## Tl-2212 (Ba₂CaCu₂O₈Tl₂)
r²SCAN results
density: 7.33 g/cm³
energy above competing phases: 1 meV/atom
cohesive energy: 4.43 eV/atom
states at Fermi level: 0.09 per eV per atom
experiment: density 7.46 g/cm³ (2212, theoretical density of ideal crystal)

## Lu4O4TeSe (Cmmm)
rev-vdW-DF2 results
density: 9.27 g/cm³

## SiIBr2 (C2/m)
r2SCAN+D4 results
density: 3.47 g/cm³
energy above competing phases: 12 meV/atom

## BiF₆Rb (R3̄)
r2SCAN+rVV10 results
density: 5.34 g/cm³
energy above competing phases: -82 meV/atom
cohesive energy: 3.53 eV/atom

## NaLa2FeO6 (P21/c)
r2SCAN+U results
density: 6.00 g/cm³
energy above competing phases: 6 meV/atom

## TlSn2Cl5 (I4/mcm)
r2SCAN+rVV10 results
density: 4.73 g/cm³
energy above competing phases: -22 meV/atom
cohesive energy: 3.22 eV/atom

## Cr₂F₅ (C2/c)
r2SCAN+U results
density: 3.69 g/cm³
energy above competing phases: 10 meV/atom

## N₄TaU₃ (I4/mmm)
r²SCAN results
density: 14.71 g/cm³
energy above competing phases: 107 meV/atom
cohesive energy: 6.83 eV/atom
states at Fermi level: 1.04 per eV per atom

## BaCl₆Pd (C2/c)
r2SCAN+rVV10 results
density: 3.57 g/cm³
cohesive energy: 3.36 eV/atom

## SrCo2As2 (I4/mmm)
r²SCAN results
density: 6.47 g/cm³
energy above competing phases: -8 meV/atom
cohesive energy: 4.01 eV/atom
states at Fermi level: 0.55 per eV per atom

## BiLaSb₄ (P2₁/m)
r²SCAN results
density: 7.07 g/cm³

## SbO2F (Pnma)
GGA-PBEsol results
density: 5.17 g/cm³

## Au₃BrSe₂ (Cmcm)
r2SCAN+rVV10 results
density: 9.26 g/cm³
energy above competing phases: 40 meV/atom
cohesive energy: 3.14 eV/atom

## AgCsF₆Mn (Imma)
r2SCANh results
density: 4.57 g/cm³

## Ir₃Mg (Pm3̄m)
r²SCAN results
density: 17.25 g/cm³
energy above competing phases: 138 meV/atom
cohesive energy: 5.91 eV/atom
states at Fermi level: 0.76 per eV per atom

## Hg₃Se₄Tl₂ (C2/c)
r²SCAN results
density: 8.36 g/cm³
energy above competing phases: -22 meV/atom
cohesive energy: 2.09 eV/atom

## GdAsO4 (I41/amd)
r²SCAN results
density: 6.04 g/cm³
energy above competing phases: -198 meV/atom
cohesive energy: 5.61 eV/atom

## Au₂F₁₅V₂ (C2/m)
r2SCAN+U results
density: 3.98 g/cm³
energy above competing phases: 39 meV/atom

## Cl₆CrMn₂ (Pnnm)
r2SCAN+U results
density: 3.04 g/cm³

## SbSe₆Y₃ (Pm)
r2SCAN+D4 results
density: 4.88 g/cm³
energy above competing phases: 36 meV/atom

## Ni₅Sb (C2/m)
r²SCAN results
density: 9.69 g/cm³
energy above competing phases: 52 meV/atom
cohesive energy: 4.33 eV/atom
states at Fermi level: 0.82 per eV per atom

## Ba₂CuO₄Pd (P1̄)
r²SCAN results
density: 6.24 g/cm³
energy above competing phases: 29 meV/atom
cohesive energy: 4.74 eV/atom

## AlBe₉C₅ (R3̄m)
r²SCAN results
density: 2.53 g/cm³
cohesive energy: 5.32 eV/atom

## Dy₄Li₆S₉ (R3m)
r²SCAN results
density: 4.31 g/cm³
energy above competing phases: 37 meV/atom